Simulation summary

With HSE06 hybrid DFT, we obtain for trigonal LaScNi₂Ga₂ (P3̄m1) (at the lattice parameters of LaScNi₂Sn₂) a calculated band gap of 0.00 eV.
Calculations on Ba2SrCa7Zn2 (I4mm) with HSE06 hybrid DFT yield a calculated band gap of 0.00 eV.